Calculated properties

B2GP-PLYP-D3(BJ)//ωB97X-D3(BJ) predicts that the gas-phase ion-pair dissociation e⁻ + TaHCl$_{2}$ → TaCl$_{2}$⁺ + H⁻ + e⁻ (remark: not checked against measurements) has a reaction threshold energy from thermochemistry at 0 K of 10.21 eV.